DFT results

MoIrPt7 (Fmm2)
functional: r²SCAN
magnetic moment: 0.00 μB/atom

K3AgTe (R3c)
functional: r2SCAN+rVV10
magnetic moment: 0.00 μB/atom

Mg4Rh6GaP6 (Im-3m)
functional: PBEsol
magnetic moment: 0.00 μB/atom

CdSn4Te5 (R-3m)
functional: r2SCAN+rVV10
magnetic moment: 0.00 μB/atom

Sc5PdGe2 (Cmcm)
functional: revTPSS
magnetic moment: 0.00 μB/atom

GdBi7In8S24 (Cm)
functional: r2SCAN+rVV10
remark: the magnetic order is undecided
magnetic moment: 0.17 μB/atom

CsZn2AlTe4 (C2221)
functional: HSEsol
magnetic moment: 0.00 μB/atom

PbSn3Te4 (Pm-3m)
functional: r2SCAN+rVV10
magnetic moment: 0.00 μB/atom